[optB86b-vdW] Cu₂GePd₆ (001) surface (C2/m, #12), 15.4 Å thick (remark: doubtful: it includes the strain energy of another functional's geometry): surface energy = 2.12 J/m2
[HSE06] Al₄Ta₂Zr (101) surface (I4/mmm, #139), 12.6 Å thick (remark: doubtful: it includes the strain energy of another functional's geometry): surface energy = 2.09 J/m2